Calculated properties

TASK gives lanthanum in place of silicon close to where SiO2 meets the polar surfaces of the 4H polytype of SiC (3.0 Å into the amorphous SiO2 from interface 2, the C face, (000-1), of 4H-SiC against SiO2, at a site bonded to 1 C + 3 O) (remark: one site in one model; includes a wider rearrangement of the stack; not converged with the cell's size; the same calculation in HSE06 missed its lab check) a transition level above valence band of 4H-SiC (+1/-1) of 1.42 eV.